[LDA on r²SCAN+rVV10 geometries] unsupported (100) nanosheet comprising 8 cationic layers of t-Hf0.5Zr0.5O2 (P42/nmc), indexed on a 3.6 × 3.6 × 5.2 Å cell, Hf and Zr in alternate planes, with 3 × (O replaced by 2 F) on each face per 37 Å² cell (remark: not checked against measurements; it may have no barrier to the lower form; rough, as the bare film leaves this phase; only metastable): ΔE per O → 2 F exchange vs. the bare slab (HF in, H2O out, negative if favorable) = -1.777 eV
[LDA on r²SCAN+rVV10 geometries] substrate-free film comprising 5 (111) cation planes of the cubic HfO2 crystal (P-43m), with 2 × (O replaced by NH) on each face per 44 Å² cell (remark: not checked against measurements; the film left that phase as it relaxed, and what it became depends on the search; the bare film was held to its symmetry): ΔE per O → NH substitution vs. the bare slab (NH3 in, H2O out, negative if favorable) = 0.866 eV
[one-shot HSE06 on r²SCAN+rVV10 orbitals and geometries] Pca2_1 ZrO2 (001) slab in vacuum (12 cation layers), polar axis c, with 2 H2O taken up on each face and 1 × (H⁺ taken off on the positive face and H⁺ added on the negative face) per 27 Å² cell (remark: not checked against measurements; rough, as the bare film leaves this phase): ΔE_ads per cell for H2O on the clean film (negative for exothermic adsorption) = -5.087 eV